Calculated properties

[PBE+D3] CaMgF4 (space group Cmcm): heat of formation = -3.80 eV per atom
[vdW-DF-cx] MnFe₂ (space group C2/m) (remark: doubtful: it includes the strain energy of another functional's geometry): heat of formation = 0.00 eV per atom
[r²SCAN] Y3ScO6 (space group R3) (remark: doubtful: it includes the strain energy of another functional's geometry): heat of formation = -3.87 eV per atom
[r2SCAN+rVV10] Tl₄TiSnF₁₂ (space group P-3m1): heat of formation = -2.76 eV per atom